First-principles data

H at an interstitial site in amorphous In-Y oxide (In:Y = 5:1 at. ratio) | HSE06 (relaxed in HSE06) (remark: a learned potential made the glass; probably too shallow; leaves out levels buried in the valence band) | σ of the occupied KS level of H over sites, charge -1 0.15 eV